| crystal | theory | remark | result |
|---|---|---|---|
| Zr3Si2 on Si(001), with segregated B | r2SCAN with HSE06 band edges | this method failed its lab check | electron injection barrier 0.22 eV; hole injection barrier 0.90 eV |
| interface between Zn₀.₉Ga₀.₁O₁.₀₅ and 4H-SiC | r2SCAN with hybrid band edges | a learned potential made the glass | VBO (barrier for holes) 1.793 eV |
| Be3Y on amorphous Al2O3 | r2SCAN with HSE06 band edges | a learned potential made the glass; doubtful | hole injection barrier 4.837 eV |
| film of TaN on AlGaSb₂ (001) | r2SCAN with HSE06 band edges | this method failed a lab check: a barrier's change between two contacts on one III–V crystal; this method failed a lab check: a barrier's change between two nitrides or other such compounds on Si or Ge | electron injection barrier 0.34 eV; hole injection barrier 0.51 eV |